First-principles data

When ZnTl2SnAs4 in I-42m (on the lattice of ZnTl2SnP4) is calculated with MACE-MPA-0 (machine-learned potential), the wavenumber of the lowest-lying optical phonon at the Brillouin zone centre (negative if imaginary) is 14.28 cm⁻¹.